Within rev-vdW-DF2//r2SCAN+rVV10, the etch step (*N)2(*NH)Si(NH2) + H2O(g) → (*N)2(*NH)Si(OH) + NH3(g) (H2O replacing NH2) on β-Si3N4(0001) with a NH2 coverage of 6.0 nm⁻² and a NH coverage of 6.0 nm⁻² (surface area of 1.50 nm² per cell) (remark: not checked against measurements) is found to have a pre-reaction adsorption energy, negative for a bound state of -0.40 eV, a reaction energy ΔE = E(separated products) − E(separated reactants) of -0.70 eV, a ΔE_rxn (separated reactants → adsorbed products, before desorption) of -0.90 eV and an energy change on desorption of the gaseous product of 0.20 eV.
Within rev-vdW-DF2//r2SCAN+rVV10, the etch step (*O)3Si(CF3) + HF(g) → (*O)3SiF + CHF3(g) (HF replacing CF3) on α-cristobalite SiO2(101) with 4.9 single silanols per nm² (1.63 nm² cell) (remark: not checked against measurements) is found to have a pre-reaction adsorption energy (negative = favorable) of -0.60 eV, a reaction energy ΔEr (free reactants → free products) of -1.69 eV, a ΔE (separated reactants → adsorbed products) of -1.93 eV and an E_des of the gaseous product of 0.24 eV.
Within RPBE//r2SCAN+rVV10, the reaction SiHCl3(g) → SiHCl2* + Cl* (dissociative adsorption) at the two atoms of one dimer (bare Si and bare Si) on H-precovered Si(001)-(2×1), reaction site excepted, with one C atom in the subsurface directly under the site (A = 2.36 nm² per surface cell) (remark: not checked against measurements) is found to have an adsorption energy prior to reaction, negative for binding of 0.21 eV and a reaction energy relative to the separated reactants of -1.61 eV.
Within RPBE//r2SCAN+rVV10, the reaction Si2H6(g) → SiH3* + SiH3* (dissociative adsorption) at two top atoms that surface each other across a trough (bare Si and bare Si) on Si(110) surface with its remaining dangling bonds terminated by H (A = 1.25 nm² per surface cell) (remark: not checked against measurements) is found to have an adsorption energy prior to reaction, negative for binding of 0.20 eV and a reaction energy relative to the separated reactants of -1.58 eV.
Within HSE06-D3(BJ)//r2SCAN+rVV10, the reaction C3H8(g) → CH(CH3)2* + H* (dissociative adsorption; CH(CH3)2 goes to the Ga adatom and H to the N rest atom) at an adatom and the nearest rest atom (bare Ga and bare N) on 2×2 Ga adatom structure of clean GaN(000-1) (A = 1.05 nm² per surface cell) (remark: not checked against measurements) is found to have an adsorption energy prior to reaction, negative for binding of -0.54 eV and a reaction energy relative to the separated reactants of -2.81 eV.
Within RPBE//r2SCAN+rVV10, the reaction AsH3(g) → AsH2* + H* (dissociative adsorption) at the two atoms of one dimer (bare Ge and bare Ge) on clean Si(001)-2×1 (2.36 nm² cell) (remark: not checked against measurements; the adsorbed state is at another site) is found to have an adsorption energy prior to reaction, negative for binding of -0.38 eV.
The ligand transfer F* + Hhfac → hfac* + HF, which hands hfac to a top Zn atom (originally bonded to 4 F and 1 O) on fluorinated wurtzite ZnO(10-10), with 11.9 F per nm² (1.34 nm² cell) was studied in rev-vdW-DF2//r2SCAN+rVV10 (remark: not checked against measurements; the surface is metastable, as it has a lower form), where its pre-reaction adsorption energy, negative for a bound state equals -0.58 eV, its reaction energy ΔE = E(separated products) − E(separated reactants) equals -0.09 eV, its ΔE_rxn (separated reactants → adsorbed products, before desorption) equals -0.38 eV and its energy change on desorption of the gaseous product equals 0.29 eV.
The reaction SiH4(g) + H* → SiH3* + H2(g) (exchange with a surface group; the molecule's Si atom gives one of its own H atoms to the leaving group, and takes the surface's) at a surface Ge atom on H-terminated Ge(001)-(2×1) (A = 2.56 nm² per surface cell) was studied in RPBE//r2SCAN+rVV10 (remark: not checked against measurements), where its adsorption energy prior to reaction, negative for binding equals 0.17 eV, its net reaction energy including product desorption, from separated reactants to separated products equals -0.12 eV, its ΔE_rxn from the separated reactants to the adsorbed products, prior to desorption equals -0.04 eV and its ΔE_des of the gaseous product equals -0.08 eV.
The reaction O-H* + SiMe3(NMe2) → O-SiMe3* + HNMe2 (first ligand exchange) on hydroxylated monoclinic ZrO2(-111), with 2.3 terminal OH, 2.3 bridging OH and 2.3 H2O per nm² (in-plane supercell area of 1.33 nm²) was studied in HSE06-D3(BJ)//r2SCAN+rVV10 (remark: not checked against measurements), where its adsorption energy prior to reaction (negative values indicate binding) equals -0.93 eV, its reaction energy after byproduct desorption, relative to the separated reactants equals -0.81 eV, its reaction energy ΔE at the best site sampled, with reactants and products at infinite separation equals -1.04 eV, its energy of the adsorbed products relative to the separated reactants, prior to desorption equals -1.44 eV and its energy required to desorb the gaseous product equals 0.63 eV.
Within RPBE//r2SCAN+rVV10, the etch step SOCl2(g) → Cl (on 2 Hf) + SOCl (on 2 Hf and 1 O) (SOCl2 breaking its S-Cl bond) on m-HfO2(001), clean surface (surface area of 1.06 nm² per cell) (remark: not checked against measurements; the surface is metastable, as it has a lower form) is found to have a pre-reaction adsorption energy, negative for a bound state of -0.05 eV and a reaction energy from the separated reactants to the product of -1.28 eV.
Within rev-vdW-DF2//r2SCAN+rVV10, the reaction O-H* + Ta(NMe2)5 → O-Ta(NMe2)4* + HNMe2 (first ligand exchange) on α-Al2O3(0001), hydroxylated, 15.3 bridging OH groups/nm² (A = 1.37 nm² per surface cell) (remark: not checked against measurements) is found to have an adsorption energy prior to reaction, negative for binding of -0.75 eV, an overall reaction energy at the best site found, separated reactants to separated products of -0.75 eV and a ΔE_rxn from the separated reactants to the adsorbed products, prior to desorption of 0.46 eV.
Within rev-vdW-DF2//r2SCAN+rVV10, the reaction O-Hf(C5H5)(NMe2)2* + H2O → O-Hf(C5H5)(NMe2)(OH)* + HNMe2 (co-reactant's ligand exchange; following O-H* + HfCp(NMe2)3 → O-Hf(C5H5)(NMe2)2* + HNMe2; the grafted Hf is bonded to one O of the surface) on amorphous Ta2O5 with 4.7 OH/nm² (A = 1.27 nm² per surface cell) (remark: not checked against measurements; one patch of a glass that a learned potential made) is found to have an adsorption energy prior to reaction, negative for binding of -0.68 eV and an overall reaction energy at the best site found, separated reactants to separated products of -0.95 eV.
Within HSE06-D3(BJ)//r2SCAN+rVV10, the reaction H(g) + CH3* → CH2* + H2(g) (abstraction by a radical) at a surface C atom on otherwise H-covered diamond(111) (a neighbouring C bears H, 0.88 nm² cell) (remark: not checked against measurements) is found to have an adsorption energy prior to reaction, negative for binding of -0.03 eV, a net reaction energy including product desorption, from separated reactants to separated products of -0.13 eV, a ΔE_rxn from the separated reactants to the adsorbed products, prior to desorption of -0.19 eV and a ΔE_des of the gaseous product of 0.06 eV.